Calculated properties

formula; case; functional; remark; Cu-O separation at the saddle point for the dissociating bond [Å]; magnitude of the TS imaginary frequency with the slab atoms held fixed [cm^-1]; q_Bader(ads) at the TS [e]; zero-point energy contribution to the forward activation barrier [eV]
reaction Cu(hfac)(vtms)* → Cu(vtms)* + hfac* on Al-terminated θ-CuAl2(001) precovered with 5.5 CH3 per nm²; 1.83 nm² cell, hfac: hexafluoroacetylacetonate, vtms: vinyltrimethylsilane, SiC5H12; rev-vdW-DF2; "the surface itself rearranges; the layer rearranges into a higher form than its reference, and a lower one may exist"; 3.08; 25; -2.67; -0.03